PBEsol run on (10-10) L11 CuPt surface [R-3m, rhombohedral], 6.3 Å film (remark: doubtful: it includes the strain energy of another functional's geometry) finished: specific surface energy = 2.14 J/m²
rVV10 run on Ge4SSe2Te [Pm, monoclinic], I(Se) (site 1 of 2), 1 in 8 finished: ΔE_sub = 0.49 eV
PBEsol run on (100) GaInSb2 surface [Pmn21, orthorhombic], 8.8 Å film finished: conduction band minimum below the vacuum level = 3.84 eV
r2SCAN run on (100) NiIrLaAs2 surface [P4/nmm, tetragonal], 6.5 Å film finished: density of electronic states g(E) within roughly 0.2 eV on either side of the Fermi level = 0.636 states/eV per atom
r2SCAN run on (11-20) Zn4HgSe3Te2 surface [R3m, rhombohedral], 4.2 Å film finished: conduction band minimum below the vacuum level = 3.29 eV
PBEsol run on Cu4Ag3Pt [R3m, rhombohedral] finished: lattice parameter a = 2.728 Å, c-axis length = 51.88 Å, ρ = 11.51 g/cm^3, average nearest-neighbor distance ⟨d_NN⟩ = 2.587 Å, min. internuclear distance = 2.478 Å
rev-vdW-DF2 run on BiSb3Se6 [Cm, monoclinic], isolated sheet, 1 layer finished: conduction band minimum below the vacuum level = 5.14 eV
r²SCAN+SOC run on Mo5W3N8 [Cm, monoclinic] finished: density of electronic states g(E) within roughly 0.4 eV on either side of the Fermi level = 0.347 states/eV per atom